Computed values

monoclinic HfO2 in P21/c, C on O's site next to Sr on Hf's site, charge +4, at a 3-fold site of O, C1 symmetry, local vibrational mode: the 3rd highest of 4, mostly of atoms other than the defect's C by r²SCAN -> share of the mode's kinetic energy (on an O 1.29 Å from the defect's C) 0.34, share of the mode's kinetic energy (on an O 1.28 Å from the defect's C, the higher in share of 2 such) 0.33, share of the mode's kinetic energy (on an O 1.28 Å from the defect's C, the lower in share of 2 such) 0.31
4H-SiC in P63mc, S on C's site next to interstitial H, 4H polytype, charge +1, Cs symmetry, local vibrational mode: the highest of 3, mainly a stretch of Si-H by r²SCAN -> share of the mode's kinetic energy (on the defect's H) 0.98, angle of the motion from the c axis (for the defect's H) 70 degrees
β-silicon nitride, complex formed by a substitutional B impurity at the Si site and a substitutional C impurity at the Si site, charge +1, Cs symmetry, local vibrational mode: the 2nd highest of 4 found about its light atoms by r²SCAN (remark: further local modes may be missing) -> share of the mode's kinetic energy (on the defect's C) 0.62, share of the mode's kinetic energy (on an N 1.40 Å from the defect's C, the higher in share of 2 such) 0.11, share of the mode's kinetic energy (on an N 1.40 Å from the defect's C, the lower in share of 2 such) 0.10, share of the mode's kinetic energy (on an N 1.38 Å from the defect's C) 0.04, angle of the motion from the c axis (for the defect's C) 1 degrees
zinc-blende Si0.5Ge0.5, complex formed by a Si monovacancy and H at an interstitial site, an ordered alloy, charge 0, Cs symmetry, local vibrational mode: the 3rd highest of 3, a bend or wag of H across its bond to Ge by r²SCAN -> share of the mode's kinetic energy (on the defect's H) 0.89, angle of the motion from a ⟨110⟩ direction (for the defect's H) 17 degrees
alpha-quartz silica in P3_221, complex formed by a substitutional Al impurity at the Si site and a substitutional N impurity at the O site, charge 0, C1 symmetry, local vibrational mode: the only one, mainly a stretch of Si-N, in a phonon gap by r²SCAN (remark: may lie within the host's longitudinal optical band) -> share of the mode's kinetic energy (on the defect's N) 0.70, share of the mode's kinetic energy (on a Si 1.76 Å from the defect's N) 0.23, share of the mode's kinetic energy (on the defect's Al) 0.03, angle of the motion from the c axis (for the defect's N) 59 degrees
wurtzite gallium nitride, N-on-Ga antisite, charge +2, Cs symmetry, local vibrational mode: the 7th highest of 7, mostly of atoms other than the defect's N, in a phonon gap by r²SCAN -> share of the mode's kinetic energy (on a nearby Ga, the lower in share of 2 such) 0.04
ZB gallium arsenide, complex formed by a substitutional Si impurity at the As site and a substitutional Si impurity at the Ga site, charge 0, C3v symmetry, local vibrational mode: the 4th highest of 4 by r²SCAN (remark: may lie within the host's longitudinal optical band) -> share of the mode's kinetic energy (on one of the defect's two Si) 0.20, share of the mode's kinetic energy (on the other of the defect's two Si) 0.17, share of the mode's kinetic energy (on a Ga 2.40 Å from the defect's Si, the highest in share of 3 such) 0.09, share of the mode's kinetic energy (on a Ga 2.40 Å from the defect's Si, the 2nd highest in share of 3 such) 0.09, share of the mode's kinetic energy (on a Ga 2.40 Å from the defect's Si, the 3rd highest in share of 3 such) 0.09, share of the mode's kinetic energy (on an As 2.41 Å from the defect's Si, the highest in share of 3 such) 0.05
diamond cubic silicon, complex formed by a substitutional Al atom and a substitutional C atom, charge -1, C3v symmetry, local vibrational mode: the 2nd highest of 2 by r²SCAN -> share of the mode's kinetic energy (on the defect's C) 0.80, share of the mode's kinetic energy (on the defect's Al) 0.08, share of the mode's kinetic energy (on a Si 1.97 Å from the defect's C, the highest in share of 3 such) 0.03, share of the mode's kinetic energy (on a Si 1.97 Å from the defect's C, the 2nd highest in share of 3 such) 0.03, share of the mode's kinetic energy (on a Si 1.97 Å from the defect's C, the 3rd highest in share of 3 such) 0.03, angle of the motion from a ⟨111⟩ direction (for the defect's C) 3 degrees